## RuCo2NiAl4 (space group P4/mmm), Pd substituting for Ru, 1 in 4
optB88-vdW results
density of states N(E) averaged over approximately EF ± 0.4 eV: 0.439 states/eV per atom

## MnTlCs2Cl6, (110) slab, ca. 8 Å thick, in the ordered crystal's own setting, outermost Cl sites occupied by F
DFT-HSE06 results
maximum local spin moment: 3.409 μ_B

## Al3Co2Ir (space group P4/mmm, no. 123), substitutional In on the Ir site, on 1 of 4 sublattice sites
HSE03 results
density of states N(E) averaged over approximately EF ± 0.4 eV: 0.234 states/eV per atom
spin polarization near EF: -0.69 %
maximum local spin moment: 1.168 μ_B

## Zn2CdSe3 (space group I-4m2, no. 119), neutral Cd self-interstitial, 30 atoms per supercell
DFT-PBEsol results
remark: doubtful
calculated largest gap near EF: 0.589 eV

## ZnMn2O6 (space group P-31m, no. 162), neutral interstitial Cu, 27 atoms per supercell
DFT-HSE06 results
remark: doubtful
net magnetic moment of the simulation cell (spin only): 13 μ_B
maximum local spin moment: 2.933 μ_B

## 1T-NbS2, substitutional As on the S site, on 1 of 18 sublattice sites
OFR2 results
density of states N(E) averaged over approximately EF ± 0.4 eV: 0.534 states/eV per atom

## φ-In2Ag (space group I4/mcm, no. 140)
DFT-HSE06 results
remark: doubtful
density of states N(E) averaged over approximately EF ± 0.4 eV: 0.315 states/eV per atom

## CaMn2As2 (space group P-3m1), Te substituting for As, 1 in 12
PBEsol+DMFT results
largest persistent d-electron local moment in the paramagnet: 4.653 μ_B
largest instantaneous d-electron local moment: 4.691 μ_B

## Ga2Au2ScY, (11-20) slab, ≈9 Å thick, Au → Hg substitution at the outermost Au sites
HISS+SOC results
work function φ: 4.62 eV

## Ni4Rh (1 0 0) (space group I4/m, no. 87), d_slab = 8.4 Å
DFT-PBEsol results
magnetic moment per atom: 0.75 Bohr magnetons per atom

## Al6CoRu3Fe2 (space group Amm2, no. 38)
r²SCAN+rVV10 results
remark: doubtful: it includes the strain energy of another functional's geometry
formation energy per atom: -0.52 eV/atom

## ScZr2Ni2 (space group P4/mbm), (100) surface, 7.3 Å film
DFT-r2SCAN results
surface formation energy: 1.81 J/m^2